Computed values

Cd<sub>Al</sub> (site 1 of 2) in Sc<sub>4</sub>Al<sub>3</sub>N<sub>7</sub> (No. 12) (substituted fraction x = 1/9) was studied in HSE06 hybrid DFT, where its calculated maximum gap around the Fermi energy equals 1.913 eV and its calculated E<sub>gap</sub> (HOMO-LUMO) equals 0.000 eV.